Crystal & Case & Theory & Remark & Activation energy E$_a$ (reference: reactants adsorbed separately) [eV] \\
\hline
Langmuir–Hinshelwood step Al(CH$_3$)$_2$* + MoBr$_4$* → Al(CH$_3$)$_2$Br* + MoBr$_3$* on Mo(110) & - & optB88-vdW//rev-vdW-DF2 & the same calculation in rev-vdW-DF2 missed its lab check; only an estimate, as no saddle converged; a reactant or product has no intact minimum & 0.79 \\
bimolecular surface reaction of Al(CH₃)₃ and RuCl₄ adsorbates to Al(CH₃)₃Cl and RuCl₃ adsorbates on the (0001) face of ruthenium & - & r²SCAN+rVV10//rev-vdW-DF2 & the same calculation in rev-vdW-DF2 missed its lab check; only an estimate, as no saddle converged & 0.19 \\
surface reaction of acac ligands with adsorbed CH$_3$OH to adsorbed Hacac and CH$_3$O on Ir(211) & Hacac: acetylacetone (enol), acac: acetylacetonate & RPBE//rev-vdW-DF2 & - & 0.67 \\
surface reaction of acac ligands with adsorbed CH$_3$OH to adsorbed Hacac and CH$_3$O on Rh(211) & Hacac: acetylacetone (enol), acac: acetylacetonate & RPBE//rev-vdW-DF2 & - & 0.78 \\